Crystal  Case  Theory  Remark  Specific resistance added to the clean boundary's [fΩ m²]  Specific resistance [fΩ m²]  Mean electron reflection probability [%]  Landauer conductance per area [×10¹⁵ S/m²]
Al at the Σ3 (111) symmetric tilt boundary about [11̄0] in bcc W  replacing W, 5.75 solute atoms per nm²  PBEsol + Landauer transport  the same calculation in r2SCAN missed its lab check on pure metals' clean boundaries; the solute changed the boundary's structure; may not be converged  0.73  2.14  66.5  0.3111
Ru impurity at the Σ27 (115)/[11̄0] symmetric tilt grain boundary in fcc Cu  replacing Cu, 1.0 solute atoms per nm²  PBEsol + Landauer transport  the same calculation in r2SCAN missed its lab check on pure metals' clean boundaries; may depend on the cell's size; may not be converged; the boundary changed form in its last relaxation  0.147  0.269  23.3  0.8683